Simulation summary

TaNbMo2C4 [Cm] was studied in r2SCAN+SOC (remark: doubtful: it includes the strain energy of another functional's geometry), where its excess enthalpy over a mechanical mixture of Fmm2 Ta3NbC4 and Fmm2 NbMo3C4 equals -0.733 meV per atom.